Computed values

When U3HfZr2N6 (C2/m, #12) is calculated with DFT (r2SCAN), the absolute value of the spin moment μS at the U site (SOC included) is 1.52 Bohr magnetons and the net spin magnetisation including spin-orbit coupling is 6.02 μB per formula unit.